Task: estimate the r²SCAN result for Ta68CsS8 in No. 65.
Answer: ρ_calc 14.79 g cm⁻³, energy above the convex hull of competing phases 23 meV atom⁻¹, cohesive energy 7.57 eV atom⁻¹ and total DOS at the Fermi energy 0.97 per eV per atom

Q: What does r²SCAN+rVV10 give for InScSi2Se6 in No. 146?
A: The ρ_calc is 4.63 g cm⁻³, the energy above the convex hull of competing phases is 7 meV atom⁻¹ and the cohesive energy is 4.17 eV atom⁻¹.

Q: What does r²SCAN give for Pd8H7 in Fm-3m?
A: The ρ_calc is 10.50 g cm⁻³, the cohesive energy is 3.34 eV atom⁻¹ and the total DOS at the Fermi energy is 0.228 per eV per atom.

Task: estimate the r²SCAN result for WYSbO6 in No. 13.
Answer: ρ_calc 6.49 g cm⁻³, energy above the convex hull of competing phases 6 meV atom⁻¹ and cohesive energy 6.09 eV atom⁻¹

Q: What does r²SCAN give for CdPd2Mn in No. 10?
A: The ρ_calc is 9.93 g cm⁻³, the energy above the convex hull of competing phases is 22 meV atom⁻¹, the cohesive energy is 3.61 eV atom⁻¹ and the total DOS at the Fermi energy is 0.21 per eV per atom.

Task: estimate the r²SCAN result for Zn2MgRb2Si2H12 in No. 166.
Answer: ρ_calc 2.06 g cm⁻³, energy above the convex hull of competing phases 17 meV atom⁻¹ and cohesive energy 2.44 eV atom⁻¹

Task: estimate the r²SCAN result for Co2ZrScSi2 in No. 11.
Answer: ρ_calc 5.83 g cm⁻³, energy above the convex hull of competing phases -8 meV atom⁻¹, cohesive energy 5.56 eV atom⁻¹ and total DOS at the Fermi energy 0.23 per eV per atom

Task: estimate the r²SCAN+rVV10 result for V2SiTe4 in No. 2.
Answer: ρ_calc 6.26 g cm⁻³, energy above the convex hull of competing phases 67 meV atom⁻¹ and cohesive energy 3.94 eV atom⁻¹

Q: What does r²SCAN give for TiPdSrBaO6 in No. 216?
A: The ρ_calc is 6.36 g cm⁻³, the energy above the convex hull of competing phases is 53 meV atom⁻¹ and the cohesive energy is 5.47 eV atom⁻¹.

Q: What does r²SCANh give for Cu24As7PoS31I in No. 8?
A: The ρ_calc is 4.70 g cm⁻³.

Q: What does r²SCAN give for Na3ReO4(O2) in I4/mcm?
A: The ρ_calc is 4.07 g cm⁻³, the energy above the convex hull of competing phases is 234 meV atom⁻¹ and the cohesive energy is 4.30 eV atom⁻¹.

Q: What does r²SCAN+rVV10 give for C8H in No. 164?
A: The ρ_calc is 3.09 g cm⁻³, the energy above the convex hull of competing phases is 66 meV atom⁻¹ and the cohesive energy is 7.08 eV atom⁻¹.